Calculated properties

HfZrGa6 (I4mm, tetragonal) by RPBE => computed VBM–CBM gap 0.00 eV
MgFe2O4 (magnesium ferrite) (I41/amd, tetragonal), (100) in-plane biaxial strain of +2.4% by DFT (r2SCAN) => maximum local spin moment 4.093 μB; vs lab value: MgFe2O4 (spinel, Fd-3m): ordered moment 2.48 μB (for Fe, Fe3+ on octahedral B site, 14 mol% Mg on A sites, neutron diffraction)